First-principles data

When the removal of one surface atom as GaF3(g) on F/H-terminated GaN(10-10) (F on every top Ga, H on every top N) with 4.1 HF nm⁻² adsorbed (simulation cell with a 0.99 nm² cross-section parallel to the surface) is calculated with HSE06//r2SCAN+rVV10 (remark: not checked against measurements; a rebuilt layer, which a real surface needn't reach; an upper bound), the removal energy (at the easiest site found, with any ligands taken from the surface) is 1.93 eV.

When the Fe_i–C_Si pair in Si (total magnetic moment 3 μB for q = +1 and 2 μB for q = 0, metastable configuration at q = +1) is calculated with DD-r2SCAN (remark: the pair isn't bound at some charges; such values missed their lab check), the vertical emission energy if radiative (electron capture at charge +1) is 0.53 eV, the vertical photoionization energy (electron release from charge 0) is 0.74 eV, the vertical emission energy if radiative (hole capture at charge 0) is 0.41 eV and the vertical photoionization energy (hole release from charge +1) is 0.62 eV.